DFT results

According to r²SCAN, a substitutional chromium atom in diamond-cubic germanium in No. 227 (charge q = 0, 2S = 2) has a Cr–Ge distance to the 4 nearest Ge neighbors of 2.45 Å and a radial force constant kr between Cr and each of its 4 nearest Ge neighbours of 6.8 eV/Å².